First-principles data

| Crystal | Space group | Case | Method | Remark | Result | experiment |
|---|---|---|---|---|---|---|
| tetragonal Sc5RuPd4(110) surface | P4/mmm | 6.9-Å-thick slab | r²SCAN+SOC | - | work function 3.81 eV | - |
| cubic WRu2Zn(110) surface | Fm-3m | 8.6-Å-thick slab | BLYP | doubtful: it includes the strain energy of another functional's geometry | surface energy 1.87 J/m² | - |
| orthorhombic SnGeTe2 | Pmc2_1 | 2D sheet, 3 layers thick | HSE06 | doubtful | ionization energy 3.82 eV | - |
| Ag2HgSnS4 | Pmn21 | - | PBEsol | - | calculated band gap 0.00 eV | band gap 1.32 eV (wurtzite-stannite) |
| orthorhombic IrCoNiAl3(010) surface | Amm2 | 8.2-Å-thick slab | PBEsol | doubtful | density of states within about 0.2 eV of the Fermi level 0.465 states/eV per atom | - |
| hexagonal Sc5Si3 | P6_3/mcm | In-for-Sc substitution (8-fold site), 1 of 30 replaced | PBEsol | - | substitution energy 1.55 eV | - |
| trigonal Y2ScN3(11-20) surface | P-3m1 | 6.7-Å-thick slab | PET-MAD-S 1.6 (machine-learned potential) | - | surface energy 2.17 J/m² | - |
| tetragonal Pt4Pd3Sb | I4/mmm | - | HSE06 | - | calculated band gap 0.00 eV | - |
| CaPtGeSi2 | I4mm | (100) surface, 8.5 Å film | PBEsol | - | surface energy 0.99 J/m² | - |
| monoclinic FeCr2Se4(110) surface | C2/m | 6.8-Å-thick slab | PBEsol | doubtful: the average over energy may be far from the value at the Fermi level itself, and can even change the other way | density of states within about 0.2 eV of the Fermi level 0.679 states/eV per atom | - |
| orthorhombic PdAg5 | Cmmm | - | r²SCAN | - | volume 16.8 Å³ per atom | - |
| orthorhombic In2Al2NP3 | Pmm2 | neutral N antisite on the P site (site 1 of 2), periodic cell with 32 atoms | PBEsol | - | calculated gap between filled and empty levels 0.039 eV | - |
| trigonal TaSn2S3Se3 | P3m1 | - | HSE06+D3(BJ) | - | density of states within about 0.4 eV of the Fermi level 0.171 states/eV per atom | - |
| β-Li3TaO4 | C2/c | S-for-O substitution (site 4 of 4), 1 of 16 replaced | PBEsol | - | substitution energy 3.84 eV | - |
| orthorhombic Pb3O4 | Pbam | Fe-for-Pb substitution (site 2 of 2), 1 of 12 replaced | HSE12s | - | calculated widest gap near the Fermi level 1.988 eV; calculated gap between filled and empty levels 1.988 eV; net spin moment of the cell 4 μB; largest spin moment on one atom 3.518 μB | undoped Pb3O4 (red lead, P42/mbc): band gap 2.14 eV |
| tetragonal Pd2Ni2GeSi | P4mm | Fe-for-Ni substitution, 1 of 8 replaced | r²SCAN | - | density of states within about 0.4 eV of the Fermi level 0.308 states/eV per atom | - |